| compound | space group | case | functional | remark | substitutional energy [eV] |
|---|---|---|---|---|---|
| TaRuCoZn | F-43m, #216 | Fe(Ru), 1 out of 8 | BEEF-vdW | - | 0.58 |
| La3InO | R-3m, #166 | Ge(In), 1 out of 7 | DFT (r2SCAN) | - | 0.15 |
| Ru2CoAl3 | Fmmm, #69 | Zn(Al) (next to 2 Co and 6 Ru), 1 out of 12 | DFT (r2SCAN) | - | 1.71 |
| barium disilicide | P6/mmm, #191 | W(Si), 1 out of 24 | MACE-MPA-0 (machine-learned potential) | - | 1.62 |
| Pd6S | P-31c, #163 | Pt(Pd), 1 out of 36 | hybrid DFT (HSE06) | doubtful: it includes the strain energy of another functional's geometry | 0.23 |
| NiIn2GeO6 | R3, #146 | Ga(Ge), 1 out of 4 | DFT-PBEsol | - | 0.24 |
| NbCrN | P4/nmm, #129 | W(Nb), 1 out of 8 | PET-OMat-S (machine-learned potential) | - | 1.44 |
| MgTl2CoF6 | Fm-3m | Pb substituting for Tl, 1 in 6 | DFT-PBEsol | - | 0.02 |
| α-lithium oxide | - | Sc(Li), 1 out of 32 | DFT (r2SCAN) | - | 4.48 |
| thortveitite-type yttrium pyrosilicate | - | Ca(Y), 1 out of 6 | r2SCAN+D3(BJ)-ATM | - | 4.38 |
| Ba2Hg | I4/mmm, #139 | Au(Hg), 1 out of 9 | N12 | - | -0.08 |
| Nb2CoSi2 | C2/m, #12 | Al(Co), 1 out of 6 | PET-OMat-S (machine-learned potential) | - | 1.55 |